DFT results

BN (F-43m), Pd interstitial (Pd<sub>i</sub>), using elemental reference phases for the atomic chemical potentials by rev-vdW-DF2 with HSE06 band edges (remark: a lower state may be missing; not converged with the cell's size; not checked against measurements) -> formation energy with the Fermi level at midgap 18.26 eV, thermodynamically stable charge state at E<sub>F</sub> = E<sub>VBM</sub> + E<sub>g</sub>/2 0.00 e
ordered AlSb<sub>0.125</sub>As<sub>0.875</sub> (F-43m), substitutional H on the As site (H<sub>As</sub>), ordered alloy, 24g site with 4-fold Al coordination, mean distance 2.47 Å, atoms exchanged with the pure elemental phases by rev-vdW-DF2 with HSE06 band edges (remark: not checked against measurements) -> formation energy with the Fermi level at midgap 2.78 eV, thermodynamically stable charge state at E<sub>F</sub> = E<sub>VBM</sub> + E<sub>g</sub>/2 0.00 e
tellurobismuthite (Bi<sub>2</sub>Te<sub>3</sub>), Mo interstitial (Mo<sub>i</sub>), using elemental reference phases for the atomic chemical potentials by r²SCAN+rVV10 with HSE06 band edges (remark: a lower state may be missing; not checked against measurements) -> formation energy with the Fermi level at midgap 1.58 eV, thermodynamically stable charge state at E<sub>F</sub> = E<sub>VBM</sub> + E<sub>g</sub>/2 3 e
luzonite Ga<sub>0.75</sub>Al<sub>0.25</sub>As, Ru interstitial (Ru<sub>i</sub>), atomically ordered alloy, each species in equilibrium with its pure elemental phase by HSE06 (remark: a lower state may be missing; a hybrid suits this metal reservoir poorly; not checked against measurements) -> formation energy with the Fermi level at midgap 2.27 eV, thermodynamically stable charge state at E<sub>F</sub> = E<sub>VBM</sub> + E<sub>g</sub>/2 0.00 e, defect formation energy ΔH<sub>D</sub>,q (q = +2, E<sub>F</sub> = E<sub>V</sub>) 1.24 eV, defect formation energy ΔH<sub>D</sub>,q (q = +1, E<sub>F</sub> = E<sub>V</sub>) 1.57 eV, defect formation energy ΔH<sub>D</sub>,q (q = 0, E<sub>F</sub> = E<sub>V</sub>) 2.27 eV
ordered AlSb<sub>0.75</sub>As<sub>0.25</sub> (P-43m), substitutional Te on the As site (Te<sub>As</sub>), atomically ordered alloy, each species in equilibrium with its pure elemental phase by r²SCAN+rVV10 with HSE06 band edges (remark: not checked against measurements) -> formation energy with the Fermi level at midgap 0.27 eV, thermodynamically stable charge state at E<sub>F</sub> = E<sub>VBM</sub> + E<sub>g</sub>/2 1 e
ordered Mg<sub>0.125</sub>Zn<sub>0.875</sub>Se (F-43m), substitutional Li on the Mg site (Li<sub>Mg</sub>), atomically ordered alloy, each species in equilibrium with its pure elemental phase by HSE06 (remark: not checked against measurements) -> formation energy with the Fermi level at midgap 0.77 eV, thermodynamically stable charge state at E<sub>F</sub> = E<sub>VBM</sub> + E<sub>g</sub>/2 -1 e, defect formation energy ΔH<sub>D</sub>,q (q = +1, E<sub>F</sub> = E<sub>V</sub>) 1.74 eV, defect formation energy ΔH<sub>D</sub>,q (q = -1, E<sub>F</sub> = E<sub>V</sub>) 2.02 eV
ordered GeSe<sub>0.25</sub>S<sub>0.75</sub> (P-1), substitutional N on the S site (N<sub>S</sub>), ordered alloy, Wyckoff position 2i, CN = 3 (Ge), d<sub>avg</sub> = 2.44 Å, Δμ = 0 relative to the pure elements by HSE06 (remark: a lower state may be missing; not checked against measurements) -> formation energy with the Fermi level at midgap 1.62 eV, thermodynamically stable charge state at E<sub>F</sub> = E<sub>VBM</sub> + E<sub>g</sub>/2 -1 e, defect formation energy ΔH<sub>D</sub>,q (q = 0, E<sub>F</sub> = E<sub>V</sub>) 2.28 eV, defect formation energy ΔH<sub>D</sub>,q (q = -1, E<sub>F</sub> = E<sub>V</sub>) 2.44 eV
rocksalt PbS, C interstitial (C<sub>i</sub>), best-case growth conditions for incorporation, μ_C = 0 eV with the elemental standard state as zero by r²SCAN+rVV10 with HSE06 band edges (remark: a lower state may be missing; not checked against measurements) -> formation energy with the Fermi level at midgap 4.42 eV
stibnite Sb<sub>2</sub>S<sub>3</sub> (Pnma), Si interstitial (Si<sub>i</sub>), using elemental reference phases for the atomic chemical potentials by HSE06 (remark: a lower state may be missing; not checked against measurements) -> formation energy with the Fermi level at midgap -0.15 eV, thermodynamically stable charge state at E<sub>F</sub> = E<sub>VBM</sub> + E<sub>g</sub>/2 2 e, defect formation energy ΔH<sub>D</sub>,q (q = +4, E<sub>F</sub> = E<sub>V</sub>) -3.67 eV, defect formation energy ΔH<sub>D</sub>,q (q = +2, E<sub>F</sub> = E<sub>V</sub>) -1.99 eV, defect formation energy ΔH<sub>D</sub>,q (q = 0, E<sub>F</sub> = E<sub>V</sub>) 0.94 eV
Zn2SnO4 (P4122), K on Zn's site, on the 4c site with 4 O neighbours at a mean 1.99 Å, with the pure elements as reservoirs by r²SCAN with HSE06 band edges (remark: not converged with the cell's size; not checked against measurements) -> formation energy with the Fermi level at midgap 2.39 eV, thermodynamically stable charge state at E<sub>F</sub> = E<sub>VBM</sub> + E<sub>g</sub>/2 -1 e
Si<sub>2</sub>CN<sub>4</sub> (Aea2), substitutional Cr on the C site (Cr<sub>C</sub>), using elemental reference phases for the atomic chemical potentials by HSE06 (remark: a hybrid suits this metal reservoir poorly; not checked against measurements) -> formation energy with the Fermi level at midgap 2.60 eV, thermodynamically stable charge state at E<sub>F</sub> = E<sub>VBM</sub> + E<sub>g</sub>/2 0.00 e, defect formation energy ΔH<sub>D</sub>,q (q = +2, E<sub>F</sub> = E<sub>V</sub>) 0.82 eV, defect formation energy ΔH<sub>D</sub>,q (q = +1, E<sub>F</sub> = E<sub>V</sub>) 0.95 eV, defect formation energy ΔH<sub>D</sub>,q (q = 0, E<sub>F</sub> = E<sub>V</sub>) 2.60 eV, defect formation energy ΔH<sub>D</sub>,q (q = -1, E<sub>F</sub> = E<sub>V</sub>) 6.18 eV
ferroelectric LiNbO<sub>3</sub>, substitutional Sr on the Li site (Sr<sub>Li</sub>), using elemental reference phases for the atomic chemical potentials by HSE06 (remark: not checked against measurements) -> formation energy with the Fermi level at midgap -1.60 eV, thermodynamically stable charge state at E<sub>F</sub> = E<sub>VBM</sub> + E<sub>g</sub>/2 1 e, defect formation energy ΔH<sub>D</sub>,q (q = +1, E<sub>F</sub> = E<sub>V</sub>) -4.17 eV, defect formation energy ΔH<sub>D</sub>,q (q = 0, E<sub>F</sub> = E<sub>V</sub>) 0.40 eV
Mg3CdTe4 (P-43m), Ta on Mg's site, an ordered alloy, with the pure elements as reservoirs by rev-vdW-DF2 with HSE06 band edges (remark: not checked against measurements) -> formation energy with the Fermi level at midgap 3.98 eV, thermodynamically stable charge state at E<sub>F</sub> = E<sub>VBM</sub> + E<sub>g</sub>/2 1 e
LiNbO3-type LiTaO<sub>3</sub>, P interstitial (P<sub>i</sub>), using elemental reference phases for the atomic chemical potentials by HSE06 (remark: a lower state may be missing; an unsure finite-size correction; not checked against measurements) -> formation energy with the Fermi level at midgap -1.55 eV
MgZn3Se4 (P-43m), interstitial Cu, an ordered alloy, with the pure elements as reservoirs by HSE06 (remark: a lower state may be missing; not checked against measurements) -> formation energy with the Fermi level at midgap 0.82 eV, thermodynamically stable charge state at E<sub>F</sub> = E<sub>VBM</sub> + E<sub>g</sub>/2 1 e, defect formation energy ΔH<sub>D</sub>,q (q = +1, E<sub>F</sub> = E<sub>V</sub>) -0.50 eV
Bi3SbTe6 (R-3m), interstitial As, an ordered alloy, with the pure elements as reservoirs by rev-vdW-DF2 with HSE06 band edges (remark: a lower state may be missing; not checked against measurements) -> formation energy with the Fermi level at midgap 1.56 eV, thermodynamically stable charge state at E<sub>F</sub> = E<sub>VBM</sub> + E<sub>g</sub>/2 3 e